DFT results

Crystal	Symmetry	Theory	c33 [GPa]	c44 [GPa]	ν_H	Aggregate compressional wave velocity V_P [km/s]	Polycrystalline transverse sound velocity [km/s]	Debye characteristic temperature from elastic data [K]
Na3TeO3F3	R3	GGA-PBEsol	60.17	23.61	0.267	4.568	2.574	357.3